Calculated properties

formula & space group & functional & hole eff. mass (directional harmonic avg.) [m_0] & E − E(I$\bar{4}$2m order, 100% unlike pairs) [meV atom⁻¹] \\
\hline
K2CdSiTe4 & Fmm2 & PBEsol & 0.587 & 25.29 \\